First-principles data

SevenNet-0 (machine-learned potential) gives BaMgInSn₂ (No. 119) a volume of 31 Å³/atom.